Calculated properties

the wet-etch step in which aqueous H₂O₂ breaks the Ge-O bond of the GeO₂ cluster model Ge(OH)₃-OGe(OH)₃ while keeping its own O-O bond (plus 3 explicit H2O, etchant conc. 1 M, proceeding associatively) was studied in ωB97M-V/SMD//B3LYP-D4 (remark: this method missed its lab check; the change with temperature is unreliable), where its ΔG‡ at 80 °C (maximum rise in G from the reactants or any prior minimum) equals 60.4 kJ mol⁻¹ and its log10 of the per-bond transition state theory rate in s⁻¹ at 80 °C in 1 M etchant equals 3.9.

the cleavage of the Y–O bond by aqueous HF₂⁻ in the Y(OH)F(H₂O)-OY(OH)₂(H₂O) cluster model of Y₂O₃ (3 additional explicit water molecules, 1 M etchant, pathway in which the metal first binds the incoming group) was studied in ωB97M-V/SMD//B3LYP-D4 (remark: this method missed its lab check; the change with temperature is unreliable; rough, as its top isn't a saddle; the metal has fewer neighbors than in many solids, so may react far more easily than its film; the metal may hold too few waters; ωB97M-V's barriers on metals are below measured ones; forms with a further bridge, which can be much lower, were left out), where its ΔG‡ at 80 °C (maximum rise in G from the reactants or any prior minimum) equals 46.7 kJ mol⁻¹ and its log10 of the per-bond transition state theory rate in s⁻¹ at 80 °C in 1 M etchant equals 6.0.

Within ωB97M-V/SMD//B3LYP-D4, the aqueous cleavage of the B-O bond of B(OH)2-OSi(OH)3 (a cluster model of borosilicate glass) by water (helped by NH4⁺) (plus 3 explicit H2O, etchant conc. 1 M, proceeding associatively) (remark: this method missed its lab check; the change with temperature is unreliable) is found to have a ΔG‡ at 80 °C (maximum rise in G from the reactants or any prior minimum) of 78.6 kJ mol⁻¹ and a log10 of the per-bond transition state theory rate in s⁻¹ at 80 °C in 1 M etchant of 1.2.

Ga–As bond cleavage in Ga(OH)₂(H₂O)-AsH₂ (a cluster model of GaAs) by H₃PO₄ in aqueous solution (4 additional explicit water molecules, 1 M etchant, pathway in which the metal first binds the incoming group) was studied in ωB97M-V/SMD//B3LYP-D4 (remark: this method missed its lab check; the change with temperature is unreliable; the metal has fewer neighbors than in many solids, so may react far more easily than its film; the metal may hold too few waters; ωB97M-V's barriers on metals are below measured ones), where its ΔG‡ at 80 °C (maximum rise in G from the reactants or any prior minimum) equals 82.1 kJ mol⁻¹, its log10 of the per-bond transition state theory rate in s⁻¹ at 80 °C in 1 M etchant equals 0.7, its ΔG‡ at 160 °C (maximum rise in G from the reactants or any prior minimum) equals 83.1 kJ mol⁻¹ and its log10 of the per-bond transition state theory rate in s⁻¹ at 160 °C in 1 M etchant equals 2.9.

Within ωB97M-V/SMD//B3LYP-D4, the aqueous cleavage of the Si-Cl bond of Si(OSiH3)2(OH)-Cl (a cluster model of SiO2 with leftover Cl) by F⁻ (plus 3 explicit H2O, etchant conc. 1 M, proceeding associatively) (remark: this method missed its lab check; the change with temperature is unreliable) is found to have a ΔG‡ at 80 °C (maximum rise in G from the reactants or any prior minimum) of 34.9 kJ mol⁻¹ and a log10 of the per-bond transition state theory rate in s⁻¹ at 80 °C in 1 M etchant of 7.7.

Within ωB97M-V/SMD//B3LYP-D4, the aqueous cleavage of the Hf-O bond of Hf(OH)3-OY(OH)2(H2O) (a cluster model of doped or mixed HfO2) by HF2⁻ (3 additional explicit water molecules, 1 M etchant, pathway in which the metal first binds the incoming group) (remark: this method missed its lab check; the change with temperature is unreliable; rough, as its top isn't a saddle; the metal has fewer neighbors than in many solids, so may react far more easily than its film; the metal may hold too few waters; ωB97M-V's barriers on metals are below measured ones; forms with a further bridge, which can be much lower, were left out) is found to have a ΔG‡ at 80 °C (maximum rise in G from the reactants or any prior minimum) of 53.7 kJ mol⁻¹ and a log10 of the per-bond transition state theory rate in s⁻¹ at 80 °C in 1 M etchant of 4.9.

Within ωB97M-V/SMD//B3LYP-D4, the aqueous reaction of H₂SO₄ with Si(OH)₃–NH₂ (a molecular model of silicon nitride) to cleave the Si–N linkage (microsolvated by 3 additional H2O, c(preassociated etchant) = 1 mol/L, associative path) (remark: this method missed its lab check; the change with temperature is unreliable; ωB97M-V's Si-N barriers are far below those from measured etch rates) is found to have a ΔG‡ at 80 °C (maximum rise in G from the reactants or any prior minimum) of 25.2 kJ mol⁻¹, a log10 of the pseudo-first-order Eyring rate constant per bond in s⁻¹ at 80 °C and 1 mol/L preassociated etchant of 9.1, a ΔG‡ at 160 °C (maximum rise in G from the reactants or any prior minimum) of 22.8 kJ mol⁻¹ and a log10 of the pseudo-first-order Eyring rate constant per bond in s⁻¹ at 160 °C and 1 mol/L preassociated etchant of 10.2.

Si–O bond cleavage in Si(OSiH₃)(OH)₂-OSiH₃ (a cluster model of SiO₂) by HCl in aqueous solution (microsolvated by 3 additional H2O, c(preassociated etchant) = 1 mol/L, associative path) was studied in ωB97M-V/SMD//B3LYP-D4 (remark: this method missed its lab check; the change with temperature is unreliable), where its ΔG‡ at 80 °C (maximum rise in G from the reactants or any prior minimum) equals 95.2 kJ mol⁻¹ and its log10 of the pseudo-first-order Eyring rate constant per bond in s⁻¹ at 80 °C and 1 mol/L preassociated etchant equals -1.2.